Q: What does HSE06 give for the (11-20) surface of Zr2Ni3Sn2 (space group R3m) (6.5 Å film) (remark: doubtful: it includes the strain energy of another functional's geometry)?
A: The surface energy σ is 1.8 J/m2.

Q: What does r²SCAN-L give for the trigonal Ni₂Co(0001) surface (space group P3̄m1) (18.0 Å film) (remark: doubtful: it includes the strain energy of another functional's geometry)?
A: The surface energy σ is 1.8 J/m2.

Task: estimate the r²SCAN+SOC result for the orthorhombic SnRh₅(010) surface (space group Cmmm) (11.6 Å film) (remark: doubtful: it includes the strain energy of another functional's geometry).
Answer: surface energy σ 2.6 J/m2

Q: What does optPBE-vdW give for the tetragonal VNbO₅(100) surface (space group P4/nmm) (16.9 Å film) (remark: doubtful: it includes the strain energy of another functional's geometry)?
A: The surface energy σ is 0.8 J/m2.

Q: What does HSEsol give for the monoclinic MoCa₂O₅(100) surface (space group C2) (12.9 Å film) (remark: doubtful: it includes the strain energy of another functional's geometry)?
A: The surface energy σ is 1.1 J/m2.

Q: What does r²SCAN give for the (110) surface of SrMg2Y (space group P4/mmm) (13.9 Å film)?
A: The surface energy σ is 0.8 J/m2.

Task: estimate the LDA result for the orthorhombic VCa₃N₃(001) surface (space group Cmcm) (10.0 Å film) (remark: doubtful: it includes the strain energy of another functional's geometry).
Answer: surface energy σ 1.1 J/m2

Task: estimate the PBEsol result for the (11-20) surface of BaCoF6 (space group R-3m) (7.3 Å film) (remark: doubtful).
Answer: surface energy σ 0.2 J/m2

Q: What does HSE06 give for the tetragonal InPt₂Sc(110) surface (space group P4/mmm) (12.1 Å film) (remark: doubtful: it includes the strain energy of another functional's geometry)?
A: The surface energy σ is 1.0 J/m2.

Q: What does TM give for the hexagonal Ga₃Pd₂PtMg₃(101̄0) surface (space group P6̄2m) (6.0 Å film) (remark: doubtful: it includes the strain energy of another functional's geometry)?
A: The surface energy σ is 1.4 J/m2.

Q: What does MACE-MPA-0 (machine-learned potential) give for the hexagonal CuHf₆Te₂(101̄0) surface (space group P6̄2m) (6.5 Å film)?
A: The surface energy σ is 1.0 J/m2.

Q: What does HSE06 give for the orthorhombic VTiO₄(110) surface (space group C222₁) (13.8 Å film) (remark: doubtful: it includes the strain energy of another functional's geometry)?
A: The surface energy σ is 0.9 J/m2.